Simulation summary

Crystal	Symmetry	Method	Enthalpy of mixing ΔH_mix from the P42/mnm end members ZnSe and CdSe [meV per atom]
ZnCd3Se4	Amm2	PET-MAD-S 1.6 (machine-learned potential)	12.76